DFT results

When SbPoI (P3m1) is calculated with HSE06+D3, the net magnetic moment μ is 0.00 μB per atom.
When GeTe2O6 (P21) is calculated with DFT-r2SCAN, the net magnetic moment μ is 0.00 μB per atom.
When SnCuLaH (P-3m1) is calculated with DFT-r2SCAN, the net magnetic moment μ is 0.00 μB per atom.
When ZrLuCN (R3m) is calculated with DFT-r2SCAN, the net magnetic moment μ is 0.00 μB per atom.